Computed values

1. Sn2SbTe2Se (space group No. 6): r2SCAN+rVV10 near-Fermi-level density of states (DOS, window half-width ≈ 0.4 eV) 0.213 states/eV per atom
2. Fe3Si2 (space group R-3m): AM05 near-Fermi-level density of states (DOS, window half-width ≈ 0.2 eV) 0.771 states/eV per atom, spin polarization near the Fermi level -51.88 %, largest on-site spin moment 1.556 μB
3. Al2NbHf5C4 (space group No. 156): DFT (LDA) near-Fermi-level density of states (DOS, window half-width ≈ 0.4 eV) 0.281 states/eV per atom
4. VMoP2 (space group P63/mmc): DFT-r2SCAN V/N 13.8 Å^3/atom
5. Hg4CdSeTe4 (space group No. 44), -1% biaxial strain in the (001) plane: MACE-MPA-0 (machine-learned potential) V/N 35.4 Å^3/atom
6. ZnSn2PbTe4 (space group No. 99): WC near-Fermi-level density of states (DOS, window half-width ≈ 0.2 eV) 0.195 states/eV per atom
7. Al4BP5 (space group No. 119): DFT-r2SCAN bulk modulus B_0 99 GPa
8. Ge13C (space group No. 44), on the lattice of Si13C: DFT-r2SCAN calculated bandgap energy 0.00 eV